First-principles data

Ni₄SnBiSb₂ in No. 25, 2 + 2 superlattice / DFT-r2SCAN / density of states within about 0.4 eV of the Fermi energy 0.517 states/eV per atom
Cu₂Al₃ in No. 164 / r2SCAN+SOC / density of states within about 0.4 eV of the Fermi energy 0.225 states/eV per atom
Ag₂Pt in No. 164 / DFT-r2SCAN / density of states within about 0.4 eV of the Fermi energy 0.346 states/eV per atom
Zr₂GaC in No. 160 / DFT-PBEsol / density of states within about 0.4 eV of the Fermi energy 0.475 states/eV per atom
NbSiC₂ in No. 26 / DFT-r2SCAN / density of states within about 0.4 eV of the Fermi energy 0.362 states/eV per atom
HfZrAl in No. 12, 2 + 2 superlattice / r2SCAN-L / density of states within about 0.4 eV of the Fermi energy 0.852 states/eV per atom
alpha-chromium metal / DFT-r2SCAN / density of states within about 0.4 eV of the Fermi energy 0.680 states/eV per atom
Mg₂Pt₂AlGa in No. 164, 2 + 2 superlattice / DFT-r2SCAN / density of states within about 0.4 eV of the Fermi energy 0.302 states/eV per atom
Hf₂GaC in No. 160 / DFT-HSE06 / density of states within about 0.4 eV of the Fermi energy 0.237 states/eV per atom
FePtAuCu in I-4m2 / WC / density of states within about 0.4 eV of the Fermi energy 0.789 states/eV per atom / spin polarisation near the Fermi level -69.49 % / highest spin moment of any atom 3.170 μ_B
A15 Mo3Ge in Pm-3n / DFT (LDA) / density of states within about 0.4 eV of the Fermi energy 0.493 states/eV per atom
LaPdGe₂Si in No. 107 / SCAN / density of states within about 0.4 eV of the Fermi energy 0.262 states/eV per atom
AlB2-type NbB2 in P6/mmm / rVV10 / density of states within about 0.4 eV of the Fermi energy 0.349 states/eV per atom
MoPdCoNiGe₂ in No. 99, 2 + 2 superlattice / AM05 (remark: doubtful: the average over energy may be far from the value at the Fermi level itself, and can even change the other way) / density of states within about 0.4 eV of the Fermi energy 0.910 states/eV per atom
V₃Mo₃RhGa in No. 146, 1 + 1 superlattice / LDA (VWN) / density of states within about 0.4 eV of the Fermi energy 1.110 states/eV per atom
Pt₁₀SnPb in No. 47, 1 + 1 superlattice / optB86b-vdW / density of states within about 0.4 eV of the Fermi energy 0.848 states/eV per atom
Heusler MnCo₂Si / DFT-PBEsol / density of states within about 0.4 eV of the Fermi energy 0.386 states/eV per atom / spin polarisation near the Fermi level 58.99 % / highest spin moment of any atom 2.936 μ_B / magneto-crystalline anisotropy energy per atom (positive values indicate an easy axis) 0.000 meV atom⁻¹ / magnetocrystalline anisotropy energy density (positive for an easy axis) 0.000 MJ/m³ / orbital magnetic moment μL of the most magnetic species 0.013 μ_B [expt.: ordered moment 3.57 μB (Heusler, for Mn); MnCo2Si (phase not stated): magnetic anisotropy constant 0.009 MJ/m³ (cubic anisotropy, magnitude only, in-plane easy axis [110], (001) epitaxial annealed film, Brillouin light scattering)]
Co₂PtPdCuSi in No. 25, 1 + 1 superlattice / DFT-r2SCAN / density of states within about 0.4 eV of the Fermi energy 0.526 states/eV per atom / spin polarisation near the Fermi level -44.42 % / highest spin moment of any atom 1.673 μ_B
BaSrAu3Al4As in P-4m2, 2 + 2 superlattice / DFT-HSE06 / density of states within about 0.4 eV of the Fermi energy 0.403 states/eV per atom
TaWAs₂ in No. 14, 2 + 2 superlattice / DFT-PBEsol / density of states within about 0.4 eV of the Fermi energy 0.458 states/eV per atom
Ru₂Ge in No. 62 / DFT-r2SCAN / density of states within about 0.4 eV of the Fermi energy 0.824 states/eV per atom
IrPtAl₂ in No. 225, 1 + 1 superlattice / SCAN / density of states within about 0.4 eV of the Fermi energy 0.507 states/eV per atom
PdPtIn3Ga in Cmme, 1 + 1 superlattice / DFT-PBEsol (remark: doubtful) / density of states within about 0.4 eV of the Fermi energy 0.348 states/eV per atom
TaNbCo in P4/mbm, 1 + 1 superlattice / DFT-PBEsol / density of states within about 0.4 eV of the Fermi energy 0.951 states/eV per atom / shear modulus (VRH average) 76.48 GPa / Young's modulus E in the Hill approximation 206.3 GPa / Poisson's ratio (Voigt–Reuss–Hill average) 0.349 / longitudinal wave speed cL in a polycrystal 5.188 km s⁻¹ / shear sound speed (polycrystalline) 2.501 km s⁻¹